First-principles data

| Formula | Space group | System | Theory | Remark | Isotropic ¹¹B hyperfine coupling a [MHz] | Axial ¹¹B hyperfine coupling b (A∥ = a + 2b) [MHz] |
|---|---|---|---|---|---|---|
| BN | F-43m | complex formed by a Si-for-B substitution and a B vacancy (Si_B–V_B), charge -1, spin 1/2, about Cs symmetry, nucleus: B with 4 N at 1.52 to 1.58 Å, 1.52 Å from the atom with the most spin, mean of 2 alike | hybrid DFT (HSE06) | in a test radical the isotropic part was over 25% off the all-electron value | -20.6 | 3.09 |